{"compound": "the reaction Ti(C2H5)F3* + H* → TiF3* + C2H6* on Al-terminated γ-TiAl(110)", "method": "harmonic transition-state theory on rev-vdW-DF2", "remark": "this method missed its lab check on barriers; a much lower path may exist", "log10(k_f/s⁻¹) at 200 °C, per site at unit coverages": 0.9, "log10(k_f/s⁻¹) at 300 °C, per site at unit coverages": 3.2, "log10(k_f/s⁻¹) at 400 °C, per site at unit coverages": 4.8, "lg(k_rev/s⁻¹) at 300 °C, site-normalised, unit coverages": 5.4}
{"compound": "decomposition of the MoBr adsorbate to Mo and Br adatoms on silicon-terminated Mo3Si(110)", "method": "harmonic transition-state theory on RPBE//rev-vdW-DF2", "log10 k_f(200 °C) in s⁻¹": 1.5, "log10 k_f(300 °C) in s⁻¹": 3.4, "log10 k_f(400 °C) in s⁻¹": 4.8, "lg(k_rev/s⁻¹) at 300 °C, site-normalised, unit coverages": 12.1}